Simulation summary

1. gaseous GaCl3(NH3), name: amminetrichlorogallium: PBE0-D3(BJ)//ωB97X-D3(BJ) (remark: not checked against measurements) vertical ionisation energy (VIE) 10.55 eV, adiabatic IE 10.05 eV, VEA 0.26 eV, EA_ad (anion is a loosely bound fragment complex) 0.91 eV, VDE of the anion (dissociated into weakly bound fragments) 3.47 eV
2. tetragonal tungsten disilicide, DFT-r2SCAN optimised crystal structure: HSE06 + Boltzmann transport with a constant mean free path (remark: not checked against measurements) orbital magnetoresistance with the field perpendicular to the current (three-axis average, field × mean free path = 100 T nm) 0.41 %, orbital magnetoresistance with the field perpendicular to the current (three-axis average, field × mean free path = 1000 T nm) 27 %, longitudinal orbital magnetoresistance Δρ/ρ at Bℓ = 100 T nm, averaged over three axes 0.010 %, longitudinal orbital magnetoresistance Δρ/ρ at Bℓ = 1000 T nm, averaged over three axes 0.44 %
3. a-InGaZnO (In:Ga:Zn = 3:1:2), Zn atom (bonded to 4 O; 3.21 Å from the defect) at an O vacancy (charge +2; the missing O was bonded to 3 In and 1 Ga; nearest metals Ga at 2.2 Å, In at 2.3 Å, In at 2.4 Å, In at 2.5 Å and Zn at 3.2 Å): LAK on r2SCAN geometries (remark: such values missed their lab check; a learned potential made the glass) nuclear quadrupole coupling constant C_Q of ⁶⁷Zn 20.0 MHz
4. GaAs(110), with one OH on each top Ga and one H on each top As: HSE06 ΔSCF on r2SCAN+rVV10 geometries (remark: its lab check passed, but had no case like this; the surface is metastable, as it has a lower form; its calibration, in a metal, may not carry over) Ga 2p3/2 core-level binding energy of an interior atom about 5 Å below the surface (relative to vacuum, calibrated against one experimental peak) 1121.91 eV, As 3d5/2 core-level binding energy of an interior atom about 5 Å below the surface (relative to vacuum, calibrated against one experimental peak) 45.90 eV